We ran AM05 on rhombohedral MoPd3Se8 (molybdenum palladium selenide) in R-3 (remark: doubtful: it includes the strain energy of another functional's geometry) and found that its energy of mixing from PdSe2 and MoSe2 in the Pa-3 structure is -67.56 meV/atom.

When MoPdSe4 in P21/c is calculated with r²SCAN (remark: doubtful: the cell and its end members may not have kept one structure), the energy of mixing from PdSe2 and MoSe2 in the Pa-3 structure is -1.131 meV/atom.